Calculated properties

Within HSE06, Ga₂AlBP₄ in P3m1 (+1.5% biaxial strain in the (10-10) plane) is found to have an atomic volume of 18.6 A^3/atom.

HfPtSi in F-43m was studied in PBEsol, where its C44 equals 86.68 GPa, its νH equals 0.322, its vL (polycrystal) equals 4.738 km/s, its vt (polycrystal) equals 2.426 km/s and its Debye temperature (elastic) equals 306.9 K.